Simulation summary

r2SCAN ΔSCF on r2SCAN+rVV10 geometries predicts that a surface O atom (bonded to Si, and to Si of the adsorbate; 0.5 Å below the adsorbate-free surface's top heavy atom; one of 3 alike) beside the adsorbed product of the step O-H* + (O)2Si(OEt)2* → (O)3Si(OEt)* + EtOH (earlier: Si(OEt)4 binds at O-H and loses OEt as EtOH, then the grafted group loses OEt as EtOH to another O-H) on a-SiO2 functionalized with OH at 4.1 groups/nm² (θ = 0.69 nm⁻²) (remark: its lab check passed, but had no case like this; one small patch, and a learned potential made the glass; the surface is metastable, as it has a lower form; the product may have lower forms) has an O 1s core ionization energy (relative to the vacuum level of the surface with no adsorbate, calibrated using one experimental peak) of 538.18 eV, an O 1s binding energy shift relative to the substrate peak of -0.02 eV, an O 1s CLS in the initial-state approximation, relative to the substrate peak of -0.07 eV and a final-state relaxation term in BE(O 1s) − BE(substrate O 1s) of 0.05 eV.